DFT results

## magnesium tantalum nitride Mg₂TaN₃, slab model of the (100) surface, thickness ≈ 10 Å, indexed as {11-20} in the underlying hexagonal cell
TM results
calculated minimum direct band gap: 2.914 eV

## fergusonite lutetium niobate(110) surface (space group C2/c, monoclinic), 14.0 Å thick
HSE06 results
calculated minimum direct band gap: 5.168 eV

## tantalum iridium oxide TaIrO₄ (space group C2/m, monoclinic)
GGA-PBEsol results
calculated minimum direct band gap: 1.072 eV

## Ba5 S1 Se4(100) surface (space group Immm, orthorhombic), 4.6 Å thick
HSE06 results
calculated minimum direct band gap: 3.181 eV

## cesium potassium rhodium chloride Cs₂KRhCl₆ (space group Fm3̄m, cubic), (110)-oriented surface, 14.9 Å thick
HISS+SOC results
calculated minimum direct band gap: 3.967 eV

## KBH4 (space group P42/nmc), (001) surface, 16.3 Å film
HISS results
calculated minimum direct band gap: 7.517 eV

## In2 S2 Se1(001) surface (space group C2/c, monoclinic), 14.9 Å thick
HSE06 results
calculated minimum direct band gap: 1.601 eV

## copper indium aluminum telluride Cu₂InAlTe₄ (space group I4̄, tetragonal), (100)-oriented surface, 6.1 Å thick
HSE06 results
calculated minimum direct band gap: 1.541 eV

## scandium indium nitride ScIn₂N₃ (space group Immm, orthorhombic), (010)-oriented surface, 4.6 Å thick
HSEsol results
calculated minimum direct band gap: 1.476 eV

## P1 Sb1 Sn1 Sr2(010) surface (space group P2₁/m, monoclinic), 4.4 Å thick
r2SCAN+SOC results
calculated minimum direct band gap: 0.749 eV

## Ge4 Sn1 Te5(010) surface (space group Cm, monoclinic), 6.3 Å thick
HSE06@PBE results
calculated minimum direct band gap: 0.749 eV

## Cd1 Pb1 S1 Te1 (space group R3m, rhombohedral)
GGA-PBEsol results
calculated minimum direct band gap: 0.893 eV